Computed values

formula; symmetry; method; heat of formation [eV per atom]
CeCo4PdP3; Cmcm; r2SCAN; -0.66